Calculated properties

We ran PBE on a neutral Sb interstitial in BaPtSb (space group P-6m2) (24-atom cell) and found that its N(E) within ~0.4 eV of E_F is 0.429 states/eV per atom.